DFT results

zinc tin phosphide (ZnSnP2) in No. 115, (100) surface plane, terminated by a half layer of SnP over ZnP, from the bulk band edges by HSE06 -> E_vac − E_CBM 4.14 eV [experimental value: ZnSnP2 (chalcopyrite, I-42d): electron affinity 4.25 eV]
AgPtF5 (silver platinum fluoride) in No. 15, (010) surface plane, terminated by 2 F over Ag, from the bulk band edges by r2SCAN -> E_vac − E_CBM 6.69 eV
Cs3MnF7 (cesium manganese fluoride) in No. 127, (100) surface plane, terminated by Cs over F, from the bulk band edges by HSE06 -> E_vac − E_CBM 3.05 eV
CuAu-ordered GaAlN2(001) surface, terminated by a half layer of Ga over N, from the bulk band edges by HSE06 -> E_vac − E_CBM 0.95 eV